{"formula": "ilmenite-type sodium niobate", "case": "temperature: 300, carriers: holes, doping: 19", "xc": "AMSET in r²SCAN", "μp at 300 K from AMSET [cm²/(V s)]": 4, "p-type Seebeck coefficient S (10¹⁹ cm⁻³, 300 K, AMSET) [μV K⁻¹]": 592, "peak thermoelectric power factor (PF) for holes calculated with AMSET at 300 K [μW/(cm K²)]": 29.3}
{"formula": "BeCdSn2P4", "sg": "I-4, #82", "xc": "AMSET without the carriers' screening of phonons (r²SCAN's bands fitted to HSE06's, with spin-orbit coupling)", "μp at 300 K from AMSET [cm²/(V s)]": 300, "peak thermoelectric power factor (PF) for holes calculated with AMSET at 300 K [μW/(cm K²)]": 17.0, "p-type Seebeck coefficient S (10¹⁹ cm⁻³, 300 K, AMSET) [μV K⁻¹]": 258, "peak p-type ZT at 300 K with an assumed lattice thermal conductivity": 0.38, "hole drift mobility along the second-best axis at T = 300 K from AMSET [cm²/(V s)]": 322, "polar optical phonon scattering rate of holes in the pure crystal at 300 K [per ps]": 12.9}